DFT results

Fe2MnSi (Fm-3m); r2SCAN; energy of the FM state above the lowest magnetic order (collinear or noncollinear): 50 meV per magnetic atom